formula	measured	functional	volumetric mass density [g/cm^3]	energy above the convex hull of competing phases [meV/atom]	N(E_F) [per eV per atom]
rhombohedral LaNiO₃	density = 7.219 g/cm³ (rhombohedral)	GGA-PBEsol	7.46	-58	0.38